compound; symmetry; functional; formation enthalpy [eV per atom]
KRbIn2As2O; Cm, No. 8; HSE06; -0.81